Simulation summary

Compound	Symmetry	Functional	Remark	Formation energy from the elements [eV/atom]
In2GaAlO6	P-6m2	DFT (LDA)	-	-2.3
Ni2LiNaO4	C2/m	DFT-PBE	-	-1.2
RuPdPt2Si4	Pm	DFT-PBE	-	-0.7
ordered In0.25Al0.75Sb	Pmm2	DFT-PBE	-	-0.2
ScTaO4 (scandium tantalate)	P-4m2	DFT (r2SCAN)	doubtful: it includes the strain energy of another functional's geometry	-3.4
VMo3S5Se3	P3m1	r²SCAN+rVV10	doubtful: it includes the strain energy of another functional's geometry	-0.9
ReTiS2Te2	P-6m2	PBE+D3(BJ)	-	-0.4
SnHf3O8	Cmmm	DFT (r2SCAN)	-	-3.3
CuZnO2	P4/mmm	DFT (r2SCAN)	-	-1.0
CoMgO2	Pmn21	DFT-PBE	-	-1.6
AlB7P8	Imm2	PET-MAD-S 1.6+D3(BJ) (machine-learned potential)	doubtful: it relaxed to a cell whose proportions differ from the given one's by over 8%	0.1
Ag2Ba2CTe	P-6m2	DFT-PBE	doubtful: it includes the strain energy of another functional's geometry	0.0
CoRh4Fe5	P4/m	DFT-PBE	-	-0.1
InGa3S4	P3m1	PET-OMAD-S (machine-learned potential)	doubtful: it includes the strain energy of another functional's geometry	-0.6
InCuNi	P3m1	WC	doubtful: it includes the strain energy of another functional's geometry	0.2
MoGeSi	Cm	DFT (LDA)	-	-0.4